When GaBPSb [P3m1] is calculated with PBEsol+SOC, the electron band mass is 0.37 m0.
When zinc-blende gallium arsenide [F-43m] (at 2 GPa) is calculated with RPBE, the electron band mass is 0.04 m0. Measurements on GaAs (F-43m) at ambient pressure find an electron mass of 0.07 m_e (300 K).
We ran DFT-PBEsol on fluorite calcium fluoride (at 20 GPa) and found that its electron band mass is 0.56 m0.
We ran DFT (LDA) on Al2InP3 [I-4m2] and found that its electron band mass is 0.33 m0.
We ran DFT (r2SCAN) on B3 zinc oxide (+2% biaxial strain parallel to (001)) and found that its electron band mass is 0.17 m0. As measured, unstrained ZnO (phase not stated) has an electron mass of 0.24 m_e (single crystal, bare mass, magnetic field perpendicular to c, cyclotron resonance).
When cesium silver bismuth chloride double perovskite is calculated with SCAN, the electron band mass is 0.38 m0.
When wurtzite aluminum phosphide [P63mc] is calculated with DFT (r2SCAN), the electron band mass is 0.32 m0.
When Al2InAs3 [I-4m2] is calculated with DFT (LDA), the electron band mass is 0.07 m0.